Computed values

r2SCAN predicts that Sn2Si4C3Ge3 (Pmm2) (+2% biaxial strain in the (010) plane) has a lattice constant a of 3.724 Å, a lattice constant b of 10.97 Å, a lattice constant c of 5.219 Å, a density of 4.703 g/cm³, a mean distance to the nearest neighbour of 2.130 Å and a shortest distance from Sn to its first shell of neighbours of 2.258 Å.
PBEsol gives Ni₂PdCu₃Fe₆ (P4/mmm, no. 123) a density of 9.042 g/cm³, a mean distance to the nearest neighbour of 2.500 Å, a lattice constant a of 2.526 Å and a mean distance from the Cu site to its 12 nearest neighbours of 2.533 Å.